Calculated properties

Within binary-encounter-Bethe (BEB) theory on G0W0 levels//ωB97X-D3(BJ), gaseous WHF (name: fluorohydridotungsten) (remark: not checked against measurements) is found to have an electron-impact ionization rate constant (Maxwellian EEDF, T_e = 2 eV) of 4.7e-16 m³/s, an electron-impact ionization rate constant (Maxwellian EEDF, T_e = 3 eV) of 3e-15 m³/s, an electron-impact ionization rate constant (Maxwellian EEDF, T_e = 5 eV) of 1.5e-14 m³/s and an electron-impact ionization rate constant (Maxwellian EEDF, T_e = 10 eV) of 6.5e-14 m³/s. Within binary-encounter-Bethe (BEB) theory on G0W0 levels//ωB97X-D3(BJ), gaseous Sc(MeCp) (name: (methylcyclopentadienyl)scandium) (remark: not checked against measurements) is found to have an electron-impact ionization rate constant (Maxwellian EEDF, T_e = 2 eV) of 3.6e-15 m³/s, an electron-impact ionization rate constant (Maxwellian EEDF, T_e = 3 eV) of 1.4e-14 m³/s, an electron-impact ionization rate constant (Maxwellian EEDF, T_e = 5 eV) of 5.3e-14 m³/s and an electron-impact ionization rate constant (Maxwellian EEDF, T_e = 10 eV) of 1.9e-13 m³/s. gaseous PtCl(CO)2 (name: dicarbonylchloroplatinum) was studied in binary-encounter-Bethe (BEB) theory on G0W0 levels//ωB97X-D3(BJ) (remark: not checked against measurements), where its electron-impact ionization rate constant (Maxwellian EEDF, T_e = 2 eV) equals 4.5e-16 m³/s, its electron-impact ionization rate constant (Maxwellian EEDF, T_e = 3 eV) equals 3.4e-15 m³/s, its electron-impact ionization rate constant (Maxwellian EEDF, T_e = 5 eV) equals 2.1e-14 m³/s and its electron-impact ionization rate constant (Maxwellian EEDF, T_e = 10 eV) equals 1.1e-13 m³/s. gaseous IrCp(CO)(SMe2) (name: carbonyl(cyclopentadienyl)(dimethyl sulfide)iridium) was studied in binary-encounter-Bethe (BEB) theory on G0W0 levels//ωB97X-D3(BJ) (remark: not checked against measurements), where its electron-impact ionization rate constant (Maxwellian EEDF, T_e = 2 eV) equals 2.6e-15 m³/s, its electron-impact ionization rate constant (Maxwellian EEDF, T_e = 3 eV) equals 1.4e-14 m³/s, its electron-impact ionization rate constant (Maxwellian EEDF, T_e = 5 eV) equals 6.4e-14 m³/s and its electron-impact ionization rate constant (Maxwellian EEDF, T_e = 10 eV) equals 2.7e-13 m³/s. Within binary-encounter-Bethe (BEB) theory on G0W0 levels//ωB97X-D3(BJ), gaseous TeCl(OiPr) (name: chloro(isopropoxo)tellurium) (remark: not checked against measurements) is found to have an electron-impact ionization rate constant (Maxwellian EEDF, T_e = 2 eV) of 7.2e-16 m³/s, an electron-impact ionization rate constant (Maxwellian EEDF, T_e = 3 eV) of 4.9e-15 m³/s, an electron-impact ionization rate constant (Maxwellian EEDF, T_e = 5 eV) of 2.9e-14 m³/s and an electron-impact ionization rate constant (Maxwellian EEDF, T_e = 10 eV) of 1.4e-13 m³/s. gaseous Ta(NtBu)H (name: (tert-butylimido)hydridotantalum) was studied in binary-encounter-Bethe (BEB) theory on G0W0 levels//ωB97X-D3(BJ) (remark: not checked against measurements; a ground state's spin is unsure; spin-contaminated; lacks the spin-orbit correction), where its electron-impact ionization rate constant (Maxwellian EEDF, T_e = 2 eV) equals 1.6e-15 m³/s, its electron-impact ionization rate constant (Maxwellian EEDF, T_e = 3 eV) equals 8.6e-15 m³/s, its electron-impact ionization rate constant (Maxwellian EEDF, T_e = 5 eV) equals 4.1e-14 m³/s and its electron-impact ionization rate constant (Maxwellian EEDF, T_e = 10 eV) equals 1.7e-13 m³/s. gaseous SnCl(OH)3 (name: chlorotrihydroxotin) was studied in binary-encounter-Bethe (BEB) theory on Hartree-Fock orbitals with an ωB97M-V threshold (remark: not checked against measurements), where its electron-impact ionization rate constant (Maxwellian EEDF, T_e = 2 eV) equals 8.8e-17 m³/s and its electron-impact ionization rate constant (Maxwellian EEDF, T_e = 3 eV) equals 1.1e-15 m³/s. gaseous ZnHF (name: fluorohydridozinc) was studied in binary-encounter-Bethe (BEB) theory on G0W0 levels//ωB97X-D3(BJ) (remark: not checked against measurements), where its electron-impact ionization rate constant (Maxwellian EEDF, T_e = 2 eV) equals 3.9e-17 m³/s, its electron-impact ionization rate constant (Maxwellian EEDF, T_e = 3 eV) equals 4.7e-16 m³/s, its electron-impact ionization rate constant (Maxwellian EEDF, T_e = 5 eV) equals 4e-15 m³/s and its electron-impact ionization rate constant (Maxwellian EEDF, T_e = 10 eV) equals 2.5e-14 m³/s.